| Crystal | Space group | Case | Functional | Result |
|---|---|---|---|---|
| TiTaSiGe | Pmmm | -2% isotropic strain within the (001) plane | DFT-r2SCAN | first-shell Ta bond distance (max.) 2.955 angstrom; out-of-plane strain normal to (001) 1.955 % |
| tantalum(V) oxide (Ta2O5) | Cmmm | +1% isotropic strain within the (100) plane | DFT-PBEsol | first-shell Ta bond distance (max.) 2.215 angstrom; out-of-plane strain normal to (100) -0.695 % |